orthorhombic LaMnO3, neutral Mn antisite on the La site (MnLa), 40-atom supercell, elemental reference states by WC (remark: doubtful: it includes the strain energy of another functional's geometry) → formation energy E_f 6.09 eV